Calculated properties

LDA gives silver copper antimonide (AgCuSb) in F-43m a bulk modulus of 103 GPa. PBEsol predicts that barium strontium tin sulfide (BaSr<sub>3</sub>Sn<sub>2</sub>S<sub>8</sub>) in C2 has a bulk modulus of 30 GPa. PBEsol gives Ta<sub>5</sub>Rh intermetallic in C2/m a bulk modulus of 227 GPa. PET-OMat-S (machine-learned potential) gives SrCaNi2Zn in Imm2 a bulk modulus of 48 GPa. PBEsol predicts that Ga<sub>5</sub>P<sub>3</sub>Se<sub>3</sub> in Pmm2 has a bulk modulus of 57 GPa. PBEsol gives Y<sub>3</sub>ZnAlIn intermetallic in I4/mmm a bulk modulus of 68 GPa. PBEsol gives BaAg2SiS3Se in P1 a bulk modulus of 46 GPa. BEEF-vdW predicts that TaCr<sub>2</sub>Mn intermetallic in F-43m has a bulk modulus of 238 GPa. PET-MAD-S 1.6 (machine-learned potential) gives Hg<sub>6</sub>S<sub>5</sub>Se in P3m1 a bulk modulus of 52 GPa. MACE-MPA-0 (machine-learned potential) predicts that titanium vanadium tungsten nitride (TiVW<sub>2</sub>N<sub>4</sub>) in Pmm2 has a bulk modulus of 401 GPa. PET-OMAD-S (machine-learned potential) predicts that In<sub>3</sub>Tl<sub>2</sub>Br<sub>3</sub>I<sub>2</sub> in C2/m has a bulk modulus of 16 GPa. PET-OMAD-S (machine-learned potential) gives InCuSTe in I2<sub>1</sub>2<sub>1</sub>2<sub>1</sub> a bulk modulus of 58 GPa. PBEsol predicts that Zr<sub>2</sub>WNi intermetallic in P4/mmm has a bulk modulus of 158 GPa. PBEsol predicts that cesium copper chloride (Cs<sub>2</sub>CuCl) in Cmcm has a bulk modulus of 11 GPa. r2SCAN predicts that Ti<sub>3</sub>RhMnCo intermetallic in I4/mmm has a bulk modulus of 185 GPa. MACE-MPA-0 (machine-learned potential) predicts that Sc<sub>4</sub>HgAs<sub>4</sub>S in R3m has a bulk modulus of 53 GPa.